Calculated properties

According to PW91, a 2D sheet of Ga3In2NaO6 (remark: doubtful: it includes the strain energy of another functional's geometry) has an enthalpy of mixing from the two-dimensional end members InGaO2 and NaGaO2 of the same structure type of -70.56 meV atom⁻¹.